First-principles data

non-crystalline ZrO2, reaction Zr-O + H2O → Zr-OH + H-O of one molecule with one Zr-O bond, at one 1.96 Å bond picked for a low product, with the attacked Zr bonded to 6 O, and the leaving O to 2 Zr at an angle of 146° to the bond / transition-state theory on r2SCAN+rVV10 (remark: not checked against measurements; a learned potential made the glass; other bonds change too; may be several orders of magnitude too high; the search is unsure in glasses with a metal; the attacked bond doesn't fully break; no tunnelling or back reaction) / log10 rate coefficient (s⁻¹, molecule already at the bond, 25 °C): 5.5 / decadic logarithm of the rate in s⁻¹, normalised per bond, with the dissolved molecules in equilibrium with 1 bar of gas at 25 °C: 5.5
Cu5Sn2Te7 (No. 5), r2SCAN structure, axes b < c < a / r2SCAN + spin-orbit coupling + Boltzmann transport with a constant mean free path (remark: not checked against measurements; without dispersion, so weakly bound layers or chains may lie too far apart) / three-axis average of the transverse orbital MR at a field-mean free path product of 100 T nm: 1.8 % / three-axis average of the transverse orbital MR at a field-mean free path product of 1000 T nm: 45 % / orbital magnetoresistance with field parallel to current (average of three axes, B times mean free path = 100 T nm): 0.91 % / orbital magnetoresistance with field parallel to current (average of three axes, B times mean free path = 1000 T nm): 18 %
pristine Ru(0001), reaction HfCp(NMe2)3 → C11H22HfN3* + H* (by C-H scission; HfCp(NMe2)3 = (cyclopentadienyl)tris(dimethylamido)hafnium) at a full inhibitor layer of 3-hexyne (bound by hexyne → C6H9* + ½ H2; 3.2 per nm²), 1.57 nm² cell, gas at 10 Pa / transition-state theory on r2SCAN+rVV10 (remark: not checked against measurements; a product has no bond to the surface, and might desorb; assumes that the H is carried off; with estimated vibrations) / log10(net TOF / s⁻¹) at 150 °C, without competing reactions: -17.3 / log10(net TOF / s⁻¹) at 250 °C, without competing reactions: -15.3 / log10(net TOF / s⁻¹) at 350 °C, without competing reactions: -13.9
the gas-phase reaction GaEt2 → GaEt + Et / a collision-limit estimate on CCSD(T)//PBE0-D3(BJ) (remark: not checked against measurements) / log10 of an upper bound on the high-pressure rate constant in s⁻¹ at 200 °C: 6.4 / log10 of an upper bound on the high-pressure rate constant in s⁻¹ at 300 °C: 8.7 / log10 of an upper bound on the high-pressure rate constant in s⁻¹ at 400 °C: 10.3
gas-phase dissociative ionization e⁻ + AsH2Me → AsHMe + H⁺ + 2 e⁻ / r2SCAN-D4//ωB97X-D3(BJ) (remark: not checked against measurements) / reaction threshold energy from thermochemistry at 0 K: 16.61 eV
zinc-blende GaAs (F-43m), C on Ga's site, charge +1 / DFT (PBEsol) / nearest-neighbor C–As distance (4 As atoms): 2.11 Å / C–As bond-stretching stiffness for each of the 4 As atoms closest to C: 4.1 eV/Å²
bromine-modified amorphous HfO2 in which 1.7 out of 6.7 OH per nm² have been substituted by Br, 1.20 nm² cell / r2SCAN+rVV10 (remark: a rebuilt layer, which a real surface needn't reach; one patch of a glass that a learned potential made) / slab VBM vs. vacuum: -6.59 eV / E_LUMO − E_vac of the slab: -2.50 eV
pyrrole adsorbed on bare cubic TaN(100), distorted, coverage 0.65 per nm², intact / rev-vdW-DF2 (remark: the thin slab distorts; the surface is metastable, as it has a lower form) / shortest interfacial C-Ta bond, adsorbate C to substrate Ta: 2.30 Å
beta-Ga2O3 (C2/m), Hg on Ga's site, on the Ga site with 6 O neighbours at a mean 2.00 Å, net spin 2 μB at charge +1 and 1 μB at charge 0 / r2SCAN + one-dimensional multiphonon theory with HSE06 coupling (remark: from an extrapolated curve; other routes probably dominate; such values missed their lab check badly, and real capture can be far faster) / electron trapping cross-section at room temperature, direct multiphonon mechanism, trap charge +1 before capture: 9.4e-23 cm²
cubic Y2O3, Ta_{i} center, with the pure elements as reservoirs / r2SCAN with HSE06 band edges (remark: a lower state may be missing; an unsure finite-size correction; not checked against measurements) / formation energy ΔEf with the Fermi level at the center of the bandgap: 2.77 eV / lowest-formation-energy charge state at midgap: 4 e
amorphous SiO2 surface with an OH density of 4.1 nm⁻², etch step (*O)3Si(OH) + HF(g) + HF(g) → (*O)2SiF(OH) + *OH + HF(g) (HF breaking the Si-O back bond, with a second HF as the proton's relay), at a site where one Si atom starts bonded to O at 1.60, O at 1.63, O at 1.64, O at 1.64 Å, 1.45 nm² cell / ωB97M-V//r2SCAN+rVV10 (remark: not checked against measurements; one patch of a glass that a learned potential made; one site of one small amorphous model; the surface is metastable, as it has a lower form) / joint adsorption energy of both molecules prior to reaction, with negative values for bound states: -0.92 eV / E_rxn, isolated reactants to isolated products: -0.99 eV / ΔE (separated reactants → separated products, best site): -1.64 eV / energy of reaction from the isolated reactants to the adsorbed products, without desorption: -1.22 eV
amorphous oxide of In and Ga in the atomic ratio 1:1, Ga atom (bonded to 5 O at 1.84 to 2.14 Å), defect-free, quenched sample 4 / r2SCAN with semicore states (remark: such values missed their lab check; a learned potential made the glass) / NQCC C_Q for Ga-71: -13.5 MHz
individual Mo ad-atom on Mo(110) whose topmost layer has one in four atoms replaced by Mg / r2SCAN+rVV10 (remark: this method missed its lab check on metal adatoms; the added element's arrangement is assumed) / adatom binding energy relative to the free atom (negative = bound): -4.949 eV
gaseous Sn(NH2)4, name: tetraamidotin / ωB97M-V//ωB97X-D3(BJ) / N 2p contribution to the hole orbital after ionisation without geometry relaxation: 98 % / r_rms of the orbital vacated on vertical ionisation: 2.1 Å
bare Cu(100) surface, C atom (bonded to 2 H, O and C) of intact adsorbed EtOH, coverage 0.99 per nm² / r2SCAN+rVV10 / smallest bonded C–H distance: 1.09 Å / length of the longest carbon–hydrogen bond: 1.10 Å / carbon–oxygen bond length: 1.45 Å / bonded C–C distance: 1.50 Å / z − z(top heavy atom of the adsorbate-free surface): 3.1 Å
amorphous InGaZnO4 (a-InGaZnO4), O atom (neighbours Ga at 1.83 Å (which has 4 O), Zn at 1.87 Å (4 O), In at 2.18 Å (6 O)), defect-free, quenched sample 2, 1 eV broadening, energy scale calibrated to ZnO's measured peak / r2SCAN with half a core hole (remark: not checked against measurements; a learned potential made the glass) / O K-edge absorption cross section at the 1st of 3 peaks: 0.79 Mb / X-ray absorption cross-section σ at the 2nd of 3 O K-edge peaks: 1.13 Mb / absolute height of the 3rd of 3 oxygen K-edge absorption peaks: 0.49 Mb